DFT results

AM05 run on Fe5PtNi2 (I4/mmm, tetragonal) finished: theoretical VBM–CBM gap = 0.00 eV